wurtzite OZn, Pt substituting for Zn, total magnetic moment 1 μB for q = +1 and 0 μB for q = 0 by HISS (remark: the spin is unsure; such values missed their lab check) -> Franck–Condon energy EFC in final charge state +1, from the ground-state geometry of initial charge state 0 1.20 eV, Huang–Rhys factor for lattice relaxation after the charge-state change 0 → +1, evaluated in charge state +1 33, effective phonon energy at charge +1, +1/0 configuration coordinate 33 meV, Franck–Condon energy EFC in final charge state 0, from the ground-state geometry of initial charge state +1 1.18 eV, Huang–Rhys factor for lattice relaxation after the charge-state change +1 → 0, evaluated in charge state 0 45, effective phonon energy at charge 0, +1/0 configuration coordinate 23 meV